First-principles data

rock-salt PbSe (space group Fm-3m) (+2.25% (001) biaxial strain, out-of-plane dimension fixed) was studied in LDA (remark: doubtful: the gap is so narrow that the bands may be inverted), where its effective mass of electrons equals 0.11 m_e. When unstrained PbSe (Fm-3m) is measured, the electron mass is 0.07 m_e (300 K).

Within optB88-vdW, ordered RbI0.75Br0.25 (space group Pm-3m) is found to have an effective mass of electrons of 0.34 m_e.

Within WC, Ti2Pt2GeSi (space group P-4m2) (remark: doubtful) is found to have an effective mass of electrons of 0.55 m_e.

CaPb3Te4 (space group Pm-3m) was studied in PW91, where its effective mass of electrons equals 0.14 m_e.

Within PBEsol, MgO ((111) in-plane biaxial strain of -1.2%) is found to have an effective mass of electrons of 0.35 m_e.

Within LAK, antifluorite Li2Se is found to have an effective mass of electrons of 0.38 m_e.

ordered ZnS0.5Te0.5 (space group P-4m2) ((001) in-plane biaxial strain of +1.2%) was studied in optB86b-vdW, where its effective mass of electrons equals 0.12 m_e.

Within WC, CdAs2 (space group I4122) (at 1.5 GPa) (remark: doubtful: the gap is so narrow that the bands may be inverted) is found to have an effective mass of electrons of 0.20 m_e. Measurements on CdAs2 (I4122) at ambient pressure find an electron mass of 0.2 m_e.

zinc-blende CdS (space group F-43m) (at 4 GPa) was studied in PBE, where its effective mass of electrons equals 0.13 m_e. In experiments on CdS (P63mc) at ambient pressure, the electron mass is 0.21 m_e (average weighted mass).

Within PBE+D3(BJ), AlN (pressurized to 4.5 GPa) is found to have an effective mass of electrons of 0.31 m_e.

AlB2N2P (space group I-4m2) (-3.6% uniaxial strain along [100], other dimensions held) was studied in r²SCAN, where its effective mass of electrons equals 0.33 m_e.

rutile SnO2 (pressurized to 1.5 GPa) was studied in LDA, where its effective mass of electrons equals 0.20 m_e. Experimentally, SnO2 (P42/mnm) at ambient pressure has an electron mass of 0.3 m_e (density-of-states).

Within r²SCAN, CsO3Cl (space group R3m) (on the lattice of RbO3Cl) is found to have an effective mass of electrons of 1.22 m_e.

Within rSCAN, NaH (space group Fm-3m) is found to have an effective mass of electrons of 0.48 m_e.

Within PBE, TiSiC2 (space group P3m1) (remark: doubtful) is found to have an effective mass of electrons of 0.29 m_e.

Within vdW-DF-C09, Al3PAs2 (space group P3m1) is found to have an effective mass of electrons of 0.32 m_e.